r2SCAN+rVV10 shifted to the HSE06 gap predicts that KFrBr$_2$ (space group R$\bar{3}$m) has a zero-frequency electronic refractive index of 1.65, an optical permittivity ε$_{opt}$ of 2.71, an index of refraction n for 589 nm light of 1.67, a birefringence Δn at long wavelengths of 0.008, a refractive-index anisotropy at 589 nm of 0.009 and a ν$_d$ of 37.

r2SCAN+rVV10 predicts that Ba$_2$AsS$_3$Cl (space group Pnma) has a volume per atom of 27.8 Å3/atom.